DFT results

1. 4H-SiC grown at T = 2200 °C with anion share 1 and doped with Al to 10^18.3 cm^-3: our DFT code (r²SCAN) log10 of the hole concentration in cm⁻³ 17.67, thermal ionisation energy of the acceptor 0.160 eV, compensating charge density (log10 of the value in cm⁻³) 13.76, dopant supersaturation -1.84 eV
2. BAs:Be ([Be] = 10^18.75 cm⁻³, growth temperature 900 °C, anion share 1): HSE (25% exact exchange, 33% in cubic BN) defect energies in mass action log10 of the hole concentration in cm⁻³ 18.75, common logarithm of the solubility per cubic centimeter 18.97, dopant supersaturation -0.104 eV
3. CuI:Li ([Li] = 10^18.5 cm⁻³, growth temperature 350 °C, anion share 0.75): HSE (33% exact exchange) defect energies in mass action log10 of the hole concentration in cm⁻³ 20.12, common logarithm of the solubility per cubic centimeter 20.73, dopant supersaturation -0.276 eV
4. SnS:Li ([Li] = 10^20.22 cm⁻³, growth temperature 700 °C, anion share 1): VASP (PBEsol with hybrid band edges) log10 of the hole concentration in cm⁻³ 20.24, compensating charge density (log10 of the value in cm⁻³) 16.94